Simulation summary

| compound | space group | functional | bulk elastic modulus [GPa] | lab value |
|---|---|---|---|---|
| normal spinel manganese gallium oxide | - | MACE-MPA-0 (machine-learned potential) | 161 | - |
| Sr3CdF8 | Pm-3m, #221 | PBE | 72 | - |
| RbCdScN2 | P-4m2, #115 | PBE | 45 | - |
| lithium metathiogermanate | Cc, #9 | SevenNet-0 (machine-learned potential) | 27 | - |
| Pb6SnSe7 | I4/mmm, #139 | GFN1-xTB (tight binding) | 96 | - |
| fcc nickel | - | PBE | 197 | bulk modulus 177.3 GPa (soft) |
| Cd3SeTe2 | I-4m2, #119 | Stillinger-Weber (force field) | 46 | - |
| MgZnCl4 | P-4m2 | LDA | 34 | - |